{"compound": "4H-SiC", "space_group": "P63mc", "system": "interstitial B, in the lowest form on its migration path", "method": "r2SCAN", "remark": "not checked against measurements", "relaxation volume in charge state +1 with the Fermi level at the valence band maximum [Å³]": 2.8, "trace of the relaxation volume tensor for q = +1, EF at the CBM [Å³]": 3.2}
{"compound": "Mo", "space_group": "Im-3m", "system": "Be on Mo's site", "method": "RPBE", "remark": "the same calculation in PBEsol missed its lab check", "relaxation volume [Å³]": -5.1, "rate of change of formation energy with (110) in-plane biaxial tensile strain [meV/%]": 87, "strain derivative of the defect formation energy under uniaxial tension along [100] [meV/%]": 39}
{"compound": "ZrSiO4", "space_group": "I41/amd", "system": "vacancy of O next to a vacancy of O, in its lowest form at each charge", "method": "HSE06", "remark": "not checked against measurements", "Ω_rel at q = 0 [Å³]": -4.0, "rate of change of formation energy with (001) in-plane biaxial tensile strain at charge 0 [meV/%]": 18, "strain derivative of the defect formation energy for uniaxial stress along [100] (tensile strain positive), charge state 0, minimum over defect orientations [meV/%]": 8, "highest slope of formation energy vs. tensile strain among defect orientations, uniaxial stress along [100], charge 0 [meV/%]": 9}
{"compound": "monoclinic HfO2", "space_group": "P21/c, No. 14", "system": "H at an interstitial site next to an O-site vacancy, lowest formation energy configuration for each q", "method": "DD-r²SCAN", "remark": "not checked against measurements", "relaxation volume in charge state -1 with the Fermi level at the valence band maximum [Å³]": 2.0, "trace of the relaxation volume tensor for q = -1, EF at the CBM [Å³]": 0.8, "dE_f/dε_∥ ((001) biaxial strain, tension positive, charge state -1, EF = E_VBM) [meV/%]": -55, "dE^f/dε under [100] uniaxial tension, charge state -1, EF = EV [meV/%]": -82}
{"compound": "gallium antimonide GaSb", "space_group": "F-43m, No. 216", "system": "N_Sb at the (110) APB, in the q = 0 charge state", "method": "r²SCAN (VASP)", "relaxation volume at a bulk-like site far from the fault plane [Å³]": -47.2}
{"compound": "ruthenium silicide RuSi", "space_group": "Pm-3m, No. 221", "system": "Si-site Al", "method": "r2SCAN", "point-defect relaxation volume from a 216-site supercell calculation [Å³]": 0.5, "separation between the defect atom and its nearest Ru neighbour [angstrom]": 2.56, "Bader net charge of the aluminum atom forming the defect [e]": 2.24}
{"compound": "α-Al2O3", "system": "F at an interstitial site, in the lowest-lying minimum on its diffusion path", "method": "r2SCAN", "remark": "a rival form or path lies close; not checked against measurements", "relaxation volume in charge state +1 with the Fermi level at the valence band maximum [Å³]": 12.2, "trace of the relaxation volume tensor for q = +1, EF at the CBM [Å³]": 20.2}
{"compound": "wurtzite GaN", "space_group": "P63mc", "system": "O on N's site, in its lowest form at each charge", "method": "DD-r²SCAN", "remark": "not checked against measurements", "relaxation volume in charge state +1 with the Fermi level at the valence band maximum [Å³]": 0.5, "trace of the relaxation volume tensor for q = +1, EF at the CBM [Å³]": 6.6, "dE_f/dε_∥ ((001) biaxial strain, tension positive, charge state +1, EF = E_VBM) [meV/%]": -44, "dE^f/dε under [100] uniaxial tension, charge state +1, EF = EV [meV/%]": -15}
{"compound": "zinc-blende Si0.5Ge0.5", "space_group": "F-43m, No. 216", "system": "Ar at an interstitial site, ordered alloy, lowest-energy configuration along the migration path", "method": "HSE06", "remark": "not checked against measurements", "Ω_rel at q = 0 [Å³]": 26.1}
{"compound": "aluminum nitride AlN", "system": "Al-site Zn, lowest formation energy configuration for each q", "method": "HSE06", "remark": "not checked against measurements", "relaxation volume in charge state -1 with the Fermi level at the valence band maximum [Å³]": 4.3, "trace of the relaxation volume tensor for q = -1, EF at the CBM [Å³]": -2.7, "dE_f/dε_∥ ((001) biaxial strain, tension positive, charge state -1, EF = E_VBM) [meV/%]": -181, "dE^f/dε under [100] uniaxial tension, charge state -1, EF = EV [meV/%]": -64}
{"compound": "B2 AlNi", "space_group": "Pm-3m, No. 221", "system": "Al-site Ru", "method": "RPBE", "remark": "not checked against measurements", "relaxation volume [Å³]": 1.5, "rate of change of formation energy with (001) in-plane biaxial tensile strain [meV/%]": -10, "strain derivative of the defect formation energy under uniaxial tension along [100] [meV/%]": -3}
{"compound": "Ir", "space_group": "Fm-3m, No. 225", "system": "substitutional Cd atom", "method": "r2SCAN", "point-defect relaxation volume from a 216-site supercell calculation [Å³]": 4.1, "separation between the defect atom and its nearest Ir neighbour [angstrom]": 2.77, "Bader net charge of the cadmium atom forming the defect [e]": 0.63}
{"compound": "Rh", "space_group": "Fm-3m, No. 225", "system": "substitutional Ir atom", "method": "r2SCAN", "point-defect relaxation volume from a 216-site supercell calculation [Å³]": 0.5, "separation between the defect atom and its nearest Rh neighbour [angstrom]": 2.68, "Bader net charge of the iridium atom forming the defect [e]": -0.15}
{"compound": "theta-TaN", "space_group": "P-6m2", "system": "P on Ta's site", "method": "RPBE", "remark": "not checked against measurements", "relaxation volume [Å³]": 0.5, "on-site magnetic moment of the solute [μB]": 0.0, "total magnetization change on defect formation [μB]": 0.0, "rate of change of formation energy with (001) in-plane biaxial tensile strain [meV/%]": -13, "minimum ∂E_form/∂ε over orientations, uniaxial tension along [100] with lateral relaxation [meV/%]": -13, "rate of change of the formation energy with uniaxial-stress tensile strain along [100], highest value over orientations [meV/%]": 0}
{"compound": "zirconium silicide ZrSi2", "space_group": "Cmcm, No. 63", "system": "off-center Co on the Zr site", "method": "r2SCAN", "point-defect relaxation volume from a 216-site supercell calculation [Å³]": -5.9, "separation between the defect atom and its nearest Si neighbour [angstrom]": 2.17, "off-center displacement of the Co defect atom [angstrom]": 0.89, "Bader net charge of the cobalt atom forming the defect [e]": -0.62}
{"compound": "magnesium oxide MgO", "system": "H at an interstitial site next to Mg-site Al, lowest formation energy configuration for each q", "method": "HSE06", "remark": "not checked against measurements", "Ω_rel at q = 0 [Å³]": 6.8, "lower bound over defect orientations of the formation energy change per unit tensile biaxial strain in the (001) plane, defect charge 0 [meV/%]": -127, "max. slope of formation energy vs. (001) biaxial tensile strain across orientational variants of the defect, charge 0 [meV/%]": -35, "strain derivative of the defect formation energy for uniaxial stress along [110] (tensile strain positive), charge state 0, minimum over defect orientations [meV/%]": -77, "highest slope of formation energy vs. tensile strain among defect orientations, uniaxial stress along [110], charge 0 [meV/%]": -12}
{"compound": "nickel silicide NiSi2", "space_group": "Fm-3m, No. 225", "system": "interstitial Si, most favourable hollow-site position identified, excluding dumbbell configurations", "method": "r2SCAN", "point-defect relaxation volume from a 96-site supercell calculation [Å³]": 18.5, "Bader charge of the Si interstitial [e]": 0.25}
{"compound": "Ag", "space_group": "Fm-3m, No. 225", "system": "H at an interstitial site", "method": "r2SCAN", "point-defect relaxation volume from a 216-site supercell calculation [Å³]": 3.3, "separation between the defect atom and its nearest Ag neighbour [angstrom]": 2.09, "Bader net charge of the hydrogen atom forming the defect [e]": -0.20}
{"compound": "α-quartz O2Si", "space_group": "P3221, No. 154", "system": "F at an interstitial site next to O-site N, lowest formation energy configuration for each q", "method": "HSEsol", "remark": "not checked against measurements", "relaxation volume in charge state +1 with the Fermi level at the valence band maximum [Å³]": 8.6, "trace of the relaxation volume tensor for q = +1, EF at the CBM [Å³]": 25.3}
{"compound": "baddeleyite (O2Zr)", "system": "Zr-site Cr, lowest formation energy configuration for each q", "method": "DD-r²SCAN", "remark": "not checked against measurements", "relaxation volume in charge state -1 with the Fermi level at the valence band maximum [Å³]": -1.8, "trace of the relaxation volume tensor for q = -1, EF at the CBM [Å³]": -2.1}
{"compound": "ordered Hf0.5Zr0.5O2", "space_group": "Pc, No. 7", "system": "Hf-site Cr, ordered alloy, ground-state structure in each charge state", "method": "DD-r²SCAN", "remark": "not checked against measurements", "relaxation volume in charge state -1 with the Fermi level at the valence band maximum [Å³]": -1.0, "trace of the relaxation volume tensor for q = -1, EF at the CBM [Å³]": -3.2}
{"compound": "Si", "system": "divacancy (V2), lowest formation energy configuration for each q", "method": "HSE06", "remark": "the spin is unsure", "Ω_rel at q = 0 [Å³]": -28.5, "lower bound over defect orientations of the formation energy change per unit tensile biaxial strain in the (001) plane, defect charge 0 [meV/%]": 112, "max. slope of formation energy vs. (001) biaxial tensile strain across orientational variants of the defect, charge 0 [meV/%]": 434, "strain derivative of the defect formation energy for uniaxial stress along [110] (tensile strain positive), charge state 0, minimum over defect orientations [meV/%]": 10, "highest slope of formation energy vs. tensile strain among defect orientations, uniaxial stress along [110], charge 0 [meV/%]": 395}
{"compound": "rutile GeO2", "space_group": "P42/mnm", "system": "interstitial N, in the lowest form on its migration path", "method": "PBEsol", "remark": "not checked against measurements", "relaxation volume in charge state +1 with the Fermi level at the valence band maximum [Å³]": 12.1, "trace of the relaxation volume tensor for q = +1, EF at the CBM [Å³]": 20.3}
{"compound": "Ru", "system": "substitutional Pt atom", "method": "RPBE", "remark": "the same calculation in PBEsol missed its lab check", "relaxation volume [Å³]": 1.7, "rate of change of formation energy with (001) in-plane biaxial tensile strain [meV/%]": -37, "strain derivative of the defect formation energy under uniaxial tension along [100] [meV/%]": -14}
{"compound": "InGaZnO4", "space_group": "P2/m", "system": "N on O's site next to N on O's site, with its cations ordered, in its lowest form at each charge", "method": "HSE06", "remark": "the pair may not be bound; not checked against measurements", "relaxation volume in charge state -2 with the Fermi level at the valence band maximum [Å³]": 2.4, "trace of the relaxation volume tensor for q = -2, EF at the CBM [Å³]": -5.0, "dE_f/dε_∥ ((001) biaxial strain, tension positive, charge state -2, EF = E_VBM) [meV/%]": -151, "dE^f/dε under [100] uniaxial tension, charge state -2, EF = EV [meV/%]": -45}
{"compound": "Ge", "space_group": "P63/mmc", "system": "Te on Ge's site at the I3 (T2) stacking fault on (0001), charge 0", "method": "r²SCAN (VASP)", "remark": "the charge may not stay on the guest", "relaxation volume at a bulk-like site far from the fault plane [Å³]": 19.3}
{"compound": "fluorite-type CoSi2", "system": "Co antisite on the Si site", "method": "PBEsol", "remark": "not checked against measurements", "relaxation volume [Å³]": -0.9, "total magnetization change on defect formation [μB]": 1.3, "rate of change of formation energy with (001) in-plane biaxial tensile strain [meV/%]": 8, "strain derivative of the defect formation energy under uniaxial tension along [100] [meV/%]": 3}
{"compound": "zinc-blende BN", "system": "C at an interstitial site, in the lowest-lying minimum on its diffusion path", "method": "r2SCAN", "remark": "not checked against measurements", "relaxation volume in charge state +2 with the Fermi level at the valence band maximum [Å³]": 11.3, "trace of the relaxation volume tensor for q = +2, EF at the CBM [Å³]": 12.3}
{"compound": "hcp Co", "space_group": "P63/mmc", "system": "S on Co's site", "method": "RPBE", "remark": "this method missed its lab check", "relaxation volume [Å³]": 1.3, "rate of change of formation energy with (001) in-plane biaxial tensile strain [meV/%]": -37, "strain derivative of the defect formation energy under uniaxial tension along [100] [meV/%]": -10}
{"compound": "nickel silicide Ni2Si", "space_group": "Pnma, No. 62", "system": "off-center C on the Ni site, Ni (4c), 1NN: Si, 2.29 Å", "method": "r2SCAN", "point-defect relaxation volume from a 192-site supercell calculation [Å³]": 0.2, "separation between the defect atom and its nearest Ni neighbour [angstrom]": 1.93, "off-center displacement of the C defect atom [angstrom]": 1.15, "Bader net charge of the carbon atom forming the defect [e]": -2.07}
{"compound": "TiSi", "space_group": "Pnma", "system": "off-center N on Si's site", "method": "r2SCAN", "point-defect relaxation volume from a 192-site supercell calculation [Å³]": -3.6, "separation between the defect atom and its nearest Ti neighbour [angstrom]": 1.90, "off-center displacement of the N defect atom [angstrom]": 0.80, "Bader net charge of the nitrogen atom forming the defect [e]": -1.64}
{"compound": "β-N4Si3", "system": "Ca at an interstitial site, in the lowest-lying minimum on its diffusion path", "method": "PBEsol", "remark": "not checked against measurements", "relaxation volume in charge state +2 with the Fermi level at the valence band maximum [Å³]": 4.2, "trace of the relaxation volume tensor for q = +2, EF at the CBM [Å³]": 8.5}